Compound & Space group & System & Method & Surface energy per unit area [J/m^2] \\
\hline
FeCuGa & P4/nmm & (102) surface & r2SCAN meta-GGA & 1.6 \\